DFT results

r2SCAN with HSE06 band edges run on monoclinic BaPd₂S₄ (P2₁/m, monoclinic), point defect As_S, 2e site at (0.03, 0.25, 0.79), most favorable growth conditions for the defect finished: defect formation energy at the valence band maximum (q = -1) = 1.99 eV